Simulation summary

With r2SCANh, we obtain for manganese orthotellurate (R-3) a highest magnetic moment on any atom of 4.18 Bohr magnetons, a saturation magnetization of 0.00 T and an energy by which FM order is favored over the best competing order of -18 meV per magnetic atom.